Calculated properties

When β-osmium tetraphosphide is calculated with r2SCAN, the total magnetic moment per atom is 0.0 Bohr magnetons per atom.
When orthorhombic lithium tetrahydridogallate [Cmcm] is calculated with r2SCAN, the total magnetic moment per atom is 0.0 Bohr magnetons per atom.
When hexagonal BeNaAs [P6₃/mmc] is calculated with PBE, the total magnetic moment per atom is 0.0 Bohr magnetons per atom.
When tetragonal Ni₈As [I4/mmm] is calculated with PBE, the total magnetic moment per atom is 0.3 Bohr magnetons per atom.